ωB97M-V//PBE0-D3(BJ) gives the gas-phase reaction Mo(OMe)6 → Mo(OMe)5 + OMe (remark: not checked against measurements; unsure, as CCSD(T) disagrees) a BDE_298 of 206.2 kJ/mol, a Gibbs energy change on reaction at 298 K and 1 bar of 145 kJ/mol, a Gibbs energy change on reaction at 500 K and 1 bar of 104 kJ/mol and a Gibbs energy change on reaction at 700 K and 1 bar of 64 kJ/mol.
CCSD(T)//PBE0-D3(BJ) predicts that the gas-phase reaction Ru(EtCp)Me(CO)2 → Ru(EtCp)(CO)2 + Me (remark: not checked against measurements) has a BDE_298 of 240.5 kJ/mol.
CCSD(T)//PBE0-D3(BJ) predicts that the gas-phase reaction AlEt3(NH3) → AlEt3 + NH3 has a BDE_298 of 100.1 kJ/mol.
r2SCAN-D4//PBE0-D3(BJ) gives the gas-phase reaction WF6(CO) → WF6 + CO (remark: this method missed its lab check; a ligand is only loosely held) a BDE_298 of 0.0 kJ/mol.
PBE0-D3(BJ) predicts that the gas-phase reaction TiCp2F2 → TiCp2F + F has a BDE_298 of 440.2 kJ/mol and a molar reaction entropy Δ_rS_m at 298 K and 1 bar of 154 J/(mol K).
ωB97M(2)//PBE0-D3(BJ) gives the gas-phase reaction AlCl(NMe2)2 → AlCl(NMe2) + NMe2 (remark: not checked against measurements) a BDE_298 of 383.9 kJ/mol.
PBE0-D3(BJ) predicts that the gas-phase reaction TiCp2(NMe2)2 → TiCp2(NMe2) + NMe2 (remark: not checked against measurements) has a BDE_298 of 161.3 kJ/mol and a molar reaction entropy Δ_rS_m at 298 K and 1 bar of 200 J/(mol K).
ωB97M-V//PBE0-D3(BJ) gives the gas-phase reaction SnCl3(OEt) → SnCl2(OEt) + Cl a BDE_298 of 353.4 kJ/mol, a Gibbs energy change on reaction at 298 K and 1 bar of 312 kJ/mol, a Gibbs energy change on reaction at 500 K and 1 bar of 283 kJ/mol and a Gibbs energy change on reaction at 700 K and 1 bar of 254 kJ/mol.
ωB97M(2)//PBE0-D3(BJ) predicts that the gas-phase reaction InMe2(OSiMe3) → InMe2 + OSiMe3 (remark: not checked against measurements) has a BDE_298 of 418.5 kJ/mol.
r2SCAN-D4//PBE0-D3(BJ) gives the gas-phase reaction NbCl4(NMe2) → NbCl4 + NMe2 (remark: not checked against measurements) a BDE_298 of 239.8 kJ/mol.
CCSD(T)//PBE0-D3(BJ) gives the gas-phase reaction La(OiPr)3 → La(OiPr)2 + OiPr (remark: not checked against measurements) a BDE_298 of 454.9 kJ/mol.
ωB97M(2)//PBE0-D3(BJ) predicts that the gas-phase reaction SbBr3 → SbBr2 + Br has a BDE_298 of 268.0 kJ/mol.